First-principles data

fcc Ag (111), 16.4 Å film by PET-OMAD-S (machine-learned potential) => γ_surf 0.99 J/m2; vs measured: Ag (Fm-3m): mean surface energy 1.14 J/m² (crystal-vapor)
tetragonal NiCo2Si6 (100) (I4/mmm), 3.8 Å film by DFT-PBEsol (remark: doubtful: it includes the strain energy of another functional's geometry) => γ_surf 1.84 J/m2
ZrMoP2 (P-6m2), (11-20) surface, 4.9 Å film by PET-OMAD-S (machine-learned potential) => γ_surf 2.03 J/m2
CuAl2-type FeGe2 (101), 7.5 Å film by DFT-PBE (remark: not the ground state; doubtful: it includes the strain energy of another functional's geometry) => γ_surf 0.99 J/m2
orthorhombic NbTiZrN3 (010) (Imm2), 8.8 Å film by DFT-PBEsol => γ_surf 1.52 J/m2
bcc Fe (001), 11.2 Å film by AM05 => γ_surf 3.27 J/m2; vs measured: Fe (Im-3m): mean surface energy 1.95 J/m² (in ultra high vacuum or helium)
monoclinic CuNi2Ru2 (001) (C2/m), 10.8 Å film by DFT-PBE (remark: doubtful: it includes the strain energy of another functional's geometry) => γ_surf 3.05 J/m2
NiAs-type BiPt (10-10) (P63/mmc), 3.8 Å film by DFT-PBEsol => γ_surf 0.70 J/m2